First-principles data

1. isolated slab with 6 metal-atom layers built from bulk ferroelectric Pca21 ZrO2 in the (010) orientation, polar axis c, 2×1 cell, bare, doped with 2 La for Zr and 1 O vacancy per 54 Å² cell, dopants in the outermost cation layer: LDA on r²SCAN+rVV10 geometries (remark: the same calculation in r2SCAN+rVV10 missed its lab check; includes a lasting rearrangement of the host; the doped film is only metastable with the dopants in the middle) La segregation energy with respect to the middle of the slab (negative values favour segregation) -0.440 eV per La
2. freestanding (101)-oriented tetragonal Hf0.5Zr0.5O2 (P42/nmc) thin film with a thickness of 6 cation layers, indexed on a 3.6 × 3.6 × 5.2 Å cell, Hf and Zr in alternate planes, bare, doped with 1 La for Hf and 1 F for O per 45 Å² cell, dopants in the second cation layer: one-shot HSE06 on r²SCAN+rVV10 orbitals and geometries (remark: the same calculation in r2SCAN+rVV10 missed its lab check; includes a move of the F to the surface; the doped film is only metastable with the dopants in the middle) La segregation energy with respect to the middle of the slab (negative values favour segregation) -0.293 eV per La
3. isolated slab with 6 metal-atom layers built from bulk ferroelectric Pca21 HfO2 in the (010) orientation, polar axis c, 2×1 cell, bare, doped with 2 La for Hf and 1 O vacancy per 53 Å² cell, dopants in the outermost cation layer at the face with the higher vacuum level before doping: r²SCAN+rVV10 (remark: this method missed its lab check; includes a lasting rearrangement of the host; includes the doped film's leaving its phase with the dopants in the middle) La segregation energy with respect to the middle of the slab (negative values favour segregation) -0.390 eV per La